Task: estimate the DFT (r2SCAN) result for a (101)-oriented surface of EuP₂Pd₂ [I4/mmm] (terminated by a half-occupied layer of Eu, with Pd beneath).
Answer: γ_surf 1.11 J/m²

Task: estimate the r²SCAN+rVV10 result for the (110) surface of Ca2As [I4/mmm] (ending in half a plane of Ca over CaAs).
Answer: γ_surf 0.63 J/m²

Task: estimate the DFT (r2SCAN) result for a (101)-oriented surface of As₂BaPd₂ [P4/mmm] (terminated by a half-occupied layer of Pd, with As beneath).
Answer: γ_surf 0.79 J/m²

Task: estimate the DFT (r2SCAN) result for a (100)-oriented surface of GeSbZr [P4/nmm] (terminated by a half-occupied layer of GeSbZr, with GeSbZr beneath).
Answer: γ_surf 1.32 J/m²

Q: What does DFT (r2SCAN) give for a (100)-oriented surface of Al₂NiTb [Cmcm] (Al2NiTb-terminated, with Al2NiTb beneath)?
A: The γ_surf is 1.79 J/m².

Q: What does r²SCAN+rVV10 give for a (0001)-oriented surface of 2H-MoTe₂ (Te-terminated, with Mo beneath)?
A: The γ_surf is 0.19 J/m².

Task: estimate the DFT (r2SCAN) result for the (0001) surface of NiTi3S6 [R-3] (ending in half a plane of Ni over 3 S).
Answer: γ_surf 0.39 J/m²

Task: estimate the DFT (r2SCAN) result for the (101) surface of InGeTaS5 [P-1] (ending in 3 S over InS2).
Answer: γ_surf 0.03 J/m²

Q: What does DFT (r2SCAN) give for a (211)-oriented surface of filled β-manganese Co₂Mo₃N (Mo-terminated, with 2 Mo beneath)?
A: The γ_surf is 2.74 J/m².

Task: estimate the DFT (r2SCAN) result for a (010)-oriented surface of BFeSi [C2/m] (BFeSi-terminated, with BFeSi beneath).
Answer: γ_surf 2.24 J/m²

Task: estimate the DFT (r2SCAN) result for a (010)-oriented surface of Ca₇N₉NbSi₂ [P2₁/m] (Ca-terminated, with 2 Ca beneath).
Answer: γ_surf 1.53 J/m²

Q: What does r²SCAN+rVV10 give for a (100)-oriented surface of Hg₂MgS₃ [Imm2] (Hg2MgS3-terminated, with Hg2MgS3 beneath)?
A: The γ_surf is 0.50 J/m².

Q: What does DFT (r2SCAN) give for a (110)-oriented surface of In₃S₃Se [I4̄3m] (terminated by a half-occupied layer of In2Se2S2, with In3S3Se beneath)?
A: The γ_surf is 0.26 J/m².

Task: estimate the DFT (r2SCAN) result for a (112̄6)-oriented surface of CrMn₃S₆ [R3̄] (terminated by 2 S, with S beneath).
Answer: γ_surf 0.47 J/m²

Q: What does DFT (r2SCAN) give for a (100)-oriented surface of AgGaGeO₄ [I4̄] (O-terminated, with O and AgGaGe beneath)?
A: The γ_surf is 1.01 J/m².

Q: What does r²SCAN+rVV10 give for a (011̄2)-oriented surface of Cl₉Cs₃Tl₂ [R3̄c] (terminated by a half-occupied layer of Cl, with Cs beneath)?
A: The γ_surf is 0.19 J/m².

Q: What does DFT (r2SCAN) give for a (101̄0)-oriented surface of AuCaP [P6₃/mmc] (AuP-terminated, with 2 Ca beneath)?
A: The γ_surf is 1.07 J/m².

Q: What does r²SCAN+rVV10 give for a (101)-oriented surface of C₂₀H₃₂CdN₄O₆S₂ [P1̄] (terminated by O (out of OH₂S), with H, H (out of CH₃), CH₂ (out of CH₃), H₂S (out of OH₂S) and N beneath)?
A: The γ_surf is 0.20 J/m².

Task: estimate the DFT (r2SCAN) result for a (111̄)-oriented surface of AgC₂O₆Y [C2/c] (O-terminated, with CO, O, Ag, O and YCO₂ beneath).
Answer: γ_surf 0.83 J/m²

Task: estimate the DFT (r2SCAN) result for a (101̄1)-oriented surface of CHf₅N₄ [R3̄m] (terminated by a half-occupied layer of Hf, with N, Hf, N, Hf and C beneath).
Answer: γ_surf 2.56 J/m²

Task: estimate the DFT (r2SCAN) result for a (112̄0)-oriented surface of P₃Pd₇ [R3̄] (terminated by 2 Pd, with P beneath).
Answer: γ_surf 1.10 J/m²

Task: estimate the r²SCAN+rVV10 result for a (100)-oriented surface of Br₆K₂Sn [P4/mnc] (terminated by a half-occupied layer of Br, with a half-occupied layer of Br and K₂SnBr₂ beneath).
Answer: γ_surf 0.18 J/m²

Task: estimate the DFT (r2SCAN) result for a (103)-oriented surface of Al₃MnNi₂ [P4/mmm] (Al3MnNi2-terminated, with Al3MnNi2 beneath).
Answer: γ_surf 1.69 J/m²

Task: estimate the DFT (r2SCAN) result for a (101)-oriented surface of CrRh₂Sn [I4/mmm] (terminated by a half-occupied layer of Cr, with Rh beneath).
Answer: γ_surf 2.02 J/m²

Q: What does DFT (r2SCAN) give for a (111)-oriented surface of Cr₂InSe₄ [Fd3̄m] (terminated by a half-occupied layer of Cr, with In beneath)?
A: The γ_surf is 0.53 J/m².

Task: estimate the DFT (r2SCAN) result for a (010)-oriented surface of Ba₂N₈Si₅ [Pmn2₁] (Si-terminated, with 2 N beneath).
Answer: γ_surf 2.00 J/m²

Task: estimate the DFT (r2SCAN) result for a (112̄0)-oriented surface of hexagonal SeZn (SeZn-terminated, with SeZn beneath).
Answer: γ_surf 0.37 J/m²
In experiments on SeZn (F-43m), the surface energy is 0.6 J/m² ((110) face, fracture energy, fracture experiments).

Q: What does DFT (r2SCAN) give for a (021)-oriented surface of ErKO₈W₂ [C2/c] (terminated by O (out of 3 O), with O, K, 2 O (out of 3 O) and W₂O beneath)?
A: The γ_surf is 0.90 J/m².

Q: What does DFT (r2SCAN) give for the (100) surface of Fe3B2 [P4/mbm] (ending in Fe over B)?
A: The γ_surf is 3.10 J/m².

Task: estimate the DFT (r2SCAN) result for a (011̄2)-oriented surface of CCaN₂ [R3̄m] (N-terminated, with CaC beneath).
Answer: γ_surf 0.49 J/m²

Q: What does r²SCAN+U give for the (100) surface of BiMnVO5 [P-1] (ending in BiO over O)?
A: The γ_surf is 0.46 J/m².

Task: estimate the DFT (r2SCAN) result for the (110) surface of HoCoGe2 [Cmcm] (ending in Ho over Ge).
Answer: γ_surf 1.29 J/m²